First-principles data

solid La(diglyme)(hfac)3, hypothetical P21/c molecular crystal with the packing of its Pr counterpart, primitive cell with Z = 4, disorder represented by an ordered model / rev-vdW-DF2 / mean La-O bond length 2.549 Å / shortest intermolecular F-H contact 2.42 Å / shortest intermolecular O-H contact 2.50 Å / shortest intermolecular F-F contact 2.77 Å